Rb2IrBr5Cl in #107 was studied in r2SCAN+rVV10, where its volume per atom equals 29.6 A^3/atom.